First-principles data

A Ga atom (neighbours O at 1.87, 1.90, 2.00 and 2.12 Å; H at 1.57 Å; nearest metal Ga at 3.00 Å; 1.57 Å from the defect) at interstitial H (charge -1; as H on metal; nearest metals Ga at 1.6 Å, Ga at 2.3 Å, Ga at 2.4 Å, Ga at 2.8 Å and Ga at 3.0 Å) in amorphous In-Ga-O with In:Ga = 1:5 was studied in LAK ΔSCF on r²SCAN geometries (remark: not checked against measurements; a learned potential made the glass; usually not the lowest form at this charge; without the cell's charged background, about 0.2 eV higher per unit of positive charge), where its Ga 2p binding energy relative to the average for gallium in the defect-free film equals -0.42 eV.

Within r²SCAN+rVV10 with HSE06 band edges, Pd(i) in wurtzite cadmium sulfide (in the growth that favours it most, with chemical potentials relative to the elements of -0.16 eV for Pd) (remark: a lower state may be missing; not checked against measurements) is found to have an E_f(q = +2, EF = E_VBM) of 0.32 eV, an E_f(q = +1, EF = E_VBM) of 0.60 eV, an E_f(q = 0, EF = E_VBM) of 1.42 eV and an E_form (EF at midgap) of 1.42 eV.

V(Sc) in cubic scandium oxide (on the Sc site with 6 O neighbours at a mean 2.12 Å, net spin 1 μB at charge +2 and 0 μB at charge +1) was studied in HISS (remark: the same atoms are lower as another defect; the spin is unsure; may be a broken-symmetry spin state; such values missed their lab check), where its vertical transition energy for radiative electron capture, initial charge state +2 equals 3.93 eV and its Franck-Condon photoionization energy for hole release from charge +2 equals 2.72 eV.

The 17 O atoms (those within 4 Å of the defect) at an O vacancy with one H 2.4 Å away (charge -1; as H on metal; the missing O was bonded to 1 In and 2 Ga; the metals nearest to the vacant site are Ga at 1.3 Å, In at 1.9 Å, Ga at 2.2 Å, Ga at 3.6 Å and In at 3.6 Å) in amorphous In-Ga-O with In:Ga = 1:1 was studied in DFT (r2SCAN) (remark: not checked against measurements; a learned potential made the glass; metals trap two of the electrons, and in HSE06 such forms are almost never as stable as charge +1; without the cell's charged background, about 0.2 eV higher per unit of positive charge), where its mean initial-state ΔEB(O 1s) relative to the same atoms with no defect equals -0.08 eV.

Within DFT (r2SCAN), Si-doped cubic SrTiO3 (Pm-3m) with 3.7% of the Ti sites substituted (6.2×10²⁰ cm⁻³) (periodic array of neutral dopants, at the undoped r2SCAN lattice, no spin-orbit coupling) (remark: not checked against measurements) is found to have a zone-folding-corrected conduction-band group velocity relative to the undoped band's, at the Fermi level that one electron per dopant would give of 0.99, an unfolded conduction-band spectral weight at the Fermi level expected for one electron per dopant of 90 %, a Si character of the conduction band at the Fermi level corresponding to one electron per dopant of 0.0 % and a projection of the pristine host conduction band onto the atom the dopant replaces, at the Fermi energy assuming one electron per dopant of 3.6 %.

The (H(i)–N(P)) defect complex in zinc-blende indium phosphide (charge +1, C3v symmetry) was studied in DFT (r2SCAN), where its H-N bond distance at the defect in the 64-site cell with one k-point equals 1.027 angstrom and its net integrated spin magnetization equals 0 Bohr magnetons.

Within r²SCAN with half a core hole, an O atom (of a hydroxyl; neighbours Ga at 1.87 Å (which has 4 O), Zn at 2.00 Å (4 O); H at 0.966 Å; 0.97 Å from the defect) at interstitial H (charge +1; as a hydroxyl; nearest metals Ga at 2.4 Å, Zn at 2.6 Å, Ga at 3.2 Å, Zn at 3.4 Å and Zn at 3.6 Å) in amorphous Ga-Zn-O with Ga:Zn = 1:1 (1 eV broadening, energy scale calibrated to ZnO's measured peak) (remark: such values missed their lab check; a learned potential made the glass; includes a lasting rearrangement of the glass) is found to have a X-ray absorption onset E_onset at the O K edge (0.25 Mb criterion) of 534.49 eV, a centre of gravity of the oxygen K-edge X-ray absorption spectrum over 528–548 eV of 540.05 eV, an E_peak (O K-edge XAS, peak 1 of 3) of 536.8 eV, a hν at the 2nd of 3 O K-edge absorption maxima of 538.5 eV and an oxygen K-edge NEXAFS peak position (3rd peak out of 3) of 546.7 eV.

Au(Zr) in monoclinic zirconia (#14) (net spin 0 μB at charge +1 and 1 μB at charge 0) was studied in DD-r²SCAN (remark: one charge is never the lowest (negative U); such values missed their lab check), where its reorganization energy in charge state 0, from the optimized geometry of charge state +1 equals 2.86 eV.